compound & symmetry & system & theory & remark & distance from the K atom to its nearest neighbour, F (charge +3) [Å] & displacement of the K atom from the lattice site (charge +3) [Å] \\
\hline
rhombohedral yttrium oxyfluoride & R-3m, rhombohedral & K substitutional on Y (KY) & r2SCAN & this charge state isn't settled & 2.50 & 0.10 \\